DFT results

CsLiNpCl6 [P-31c] / r2SCAN+U / magnetization M: 0.33 Bohr magnetons per atom
Tl2AgNpBr8 [P2/m] / r2SCAN+U / magnetization M: 0.26 Bohr magnetons per atom
NaFeP2O8 [P-1] / r2SCAN+U / magnetization M: 0.00 Bohr magnetons per atom
RbCo2Cl6 [C2/c] / r2SCAN+U+rVV10 / magnetization M: 0.00 Bohr magnetons per atom
Rh3PuO6 [Cmmm] / DFT-r2SCAN / magnetization M: 0.00 Bohr magnetons per atom
Ca2Ni4RhSb3 [P-4m2] / DFT-r2SCAN / magnetization M: 0.00 Bohr magnetons per atom
CoAg3Zn4 [P4/mmm] / DFT-r2SCAN / magnetization M: 0.00 Bohr magnetons per atom
URh2Ge2 [I4/mmm] / DFT-r2SCAN / magnetization M: 0.00 Bohr magnetons per atom